DFT results

At the PBE+D3(BJ) level, Ag₂CaH₂Cl₂ (P4/mmm, tetragonal) shows a cell volume per atom of 20.4 Å³ per atom.